Simulation summary

[r2SCAN meta-GGA] zinc blende Si0.5Ge0.5, interstitial P (P_i), alloy with ordered site occupancies, in the most stable geometry found along its diffusion pathway (remark: a rival form or path lies close; not checked against measurements): algebraically smallest eigenvalue of Pij, the elastic dipole tensor, in the +1 charge state with EF at the valence-band edge (positive if the crystal expands) = 6.7 eV, intermediate principal value of the force dipole tensor (elastic dipole, positive for dilation of the crystal) in the +1 charge state, EF at the valence band top = 10.4 eV, maximum eigenvalue of the elastic dipole tensor Pij for q = +1 and EF = E_VBM (positive = expansive) = 19.3 eV
[r2SCAN meta-GGA] the asymmetric 43.2° grain boundary (5 -8 4)/(-10 -2 1) (Σ35) in fluorite PtAl2 (remark: may depend on the cell's size): interface excess volume per area = -0.12 Å, min. Al-Al interatomic distance, d_min = 2.55 Å, shortest Al–Pt interatomic distance = 2.42 Å, min. Pt-Pt interatomic distance, d_min = 2.81 Å